Simulation summary

transition-state theory on rev-vdW-DF2//r²SCAN+rVV10 gives the reaction Ru(chd)(CO)3 → Ru(chd)(CO)2* + CO (Ru(chd)(CO)3 = tricarbonyl(1,3-cyclohexadiene)ruthenium) on beta-Si3N4 (0001) with 6.0 OH and 6.0 NH groups per nm² (supercell area 1.50 nm², p_gas = 10 Pa) (remark: this method missed its lab check on sticking probabilities; the slab has a lower form) a log10 of net reaction events per site per second at 150 °C, disregarding competing reactions of -13.6, a log10 of net reaction events per site per second at 250 °C, disregarding competing reactions of -11.2, a log10 of net reaction events per site per second at 350 °C, disregarding competing reactions of -9.5 and a log10 of net reaction events per site per second at 450 °C, disregarding competing reactions of -8.3.
r²SCAN+rVV10 gives the reaction Si-C + NH3 → Si-NH2 + H-C of one molecule with one Si-C bond in amorphous SiBCN (hydrogen content 8 at.%, cell composition Si28B24N54C8H10) (one bond chosen as representative, 1.88 Å long, coordination 3 N + 1 C at the attacked Si and 1 B + 3 Si at the leaving C, angles to the bond at that C 77°, 99°, 115°) (remark: not checked against measurements; the glass is a bond-switching model; other bonds change too; this glass's gap and easiest reactions may be those of defects; counted from a lower form of the glass) a ΔE(free molecule + empty glass → pre-reaction complex) of -0.93 eV.
r²SCAN-D4//ωB97X-D3(BJ) predicts that gaseous MoO2F (name: fluorodioxomolybdenum) (remark: not checked against measurements) has an ionisation energy (vertical) of 9.75 eV, a first adiabatic ionization energy of 9.47 eV, an E(neutral) − E(anion) with both at the neutral equilibrium geometry of 1.78 eV, an adiabatic electron affinity of 2.07 eV and a vertical photodetachment energy of the anion of 2.18 eV.
CCSD(T)//PBE0-D3(BJ) predicts that the gas-phase reaction ZrBr4 + H2S → ZrBr3(SH) + HBr (remark: not checked against measurements) has a reaction enthalpy ΔH_r at T = 298 K of 65.5 kJ mol⁻¹.
r²SCAN-D4//ωB97X-D3(BJ) predicts that the gas-phase ion-pair formation e⁻ + ZrHCl3 → ZrCl3⁺ + H⁻ + e⁻ (remark: not checked against measurements) has a thermochemical threshold at 0 K of 9.94 eV.
optB88-vdW//rev-vdW-DF2 gives the reaction Ti(CH3CH(CH3)O)* + H* → Ti* + CH3CH(CH3)OH* on Si-terminated C54-TiSi2(111) (remark: this method puts whole depositions too far uphill) a reaction energy E_rxn, non-interacting separate adsorbates of 1.83 eV.
r²SCAN+rVV10 predicts that a C atom (bonded to H and 2 C, and to Mo of the surface; C-C 1.45 Å, C-surface Mo 2.20 Å; one of 3 alike) of intact adsorbed aniline on clean Mo(110) (0.89 nm⁻² coverage) has an internuclear distance of the carbon-hydrogen bond of 1.09 Å and a height along the surface normal, measured from the adsorbate-free slab's topmost heavy atom of 2.3 Å.
B3LYP-D4/C-PCM gives the first transition state in the aqueous cleavage of the Si-O bond of Si(OCH3)2(CH2CH2CH3)-OCH3 by acid hydrolysis with H3O⁺ (3 further explicit waters, etchant at 1 mol/L, associative path; at this point: Si-O forms) a silicon–oxygen separation along the bond to the leaving group of 1.810 Å, a magnitude of the imaginary wavenumber of 118 cm^-1, a r(Si–O, forming) of 2.359 Å and an attack angle relative to the bond to the leaving group of 173 deg.
ωB97M-V/SMD//B3LYP-D4 predicts that the third transition state in the aqueous cleavage of the Si-H bond of Si(OSiH3)3-H (a cluster model of silicon's native oxide) by H2F3⁻ (3 further explicit waters, etchant at 1 mol/L, associative path; at this point: Si-H breaks and 3 H transfers) has a Wiberg bond order (WBO) of the silicon–hydrogen bond to the leaving group of 0.31, an IAO-derived charge of the silicon center of 1.81 e and an IAO atomic charge on the departing H atom of -0.24 e.
r²SCAN+rVV10 predicts that the reaction Si-O + H2O → Si-OH + H-O of one molecule with one Si-O bond in amorphous MgSiO3 (at one 1.6 Å bond picked for a low transition state, with the attacked Si bonded to 4 O, and the leaving O to 1 Si and 3 Mg at angles of 116°, 118° and 139° to the bond) (remark: a learned potential made the glass; other bonds change too; the attacked bond doesn't fully break; counted from a lower form of the glass) has a ZPE correction to ΔE_rxn (relative to the separated gas molecule and glass) of 0.08 eV.
RPBE//rev-vdW-DF2 gives the reaction BH2OC(CH3)(CHC(CH3)(O))* → BHOC(CH3)(CHC(CH3)(O))* + H* on Co(0001) (remark: the reactant is unbound in this method, so this means little) a transition-state energy relative to the adsorbed reactant of 0.18 eV.
a collision-limit estimate on PBE0-D3(BJ) gives the gas-phase reaction TaCl5(CO) → TaCl5 + CO (remark: not checked against measurements) a common logarithm of an upper bound on the high-pressure-limit rate constant in s⁻¹ at 200 °C of 12.9.
transition-state theory on r²SCAN+rVV10 gives the reaction HfCp(NMe2)3 → Hf(C5H5)(NMe2)2* + NMe2* (HfCp(NMe2)3 = (cyclopentadienyl)tris(dimethylamido)hafnium) at a full inhibitor layer of HCOOH (bound by HCOOH → CHO2* + ½ H2; 7.6 per nm²), less one molecule per cell, on clean Ru(0001) (supercell area 1.57 nm², p_gas = 10 Pa) (remark: not checked against measurements; an unconfirmed saddle; the inhibitors move aside, over an unknown barrier; with estimated vibrations) a log10 of the prefactor of the reaction from the adsorbed state in s⁻¹ at 250 °C of 8.4 and a log k (base 10, k in s⁻¹) for the surface reaction from the adsorbed state at 250 °C of -9.7.
PBEsol gives Pd_3 on clean GaN(10-10) (prior to any reaction with the substrate) (remark: the same calculation in r2SCAN+rVV10 missed its lab check) an energy of the heaped or upright form less the flat-lying form of 1.21 eV.
r²SCAN+rVV10 gives MoO2Cl2 adsorbed on a full inhibitor layer of acetic acid (bound by AcOH + OH* → C2H3O2* + H2O; 3.4 per nm²), less one molecule per cell, on amorphous WO3 with 4.1 OH/nm² (model of the native oxide on W) (1.46 nm² supercell) (remark: one patch of a glass that a learned potential made) a minimum Mo(molecule)–O(inhibitor) distance of 2.27 Å, a Mo height of the precursor above the pristine layer's top heavy atom of 0.0 Å and a net Bader charge on the adsorbed molecule of -0.09 e.
HSE06 gives wurtzite-structure GaN with 8.33% of its cation sites occupied by In (fully relaxed, single Ga44In4N48 SQS) (remark: not checked against measurements) a thickness-extensional coupling factor squared, k_t² of 1.8 %.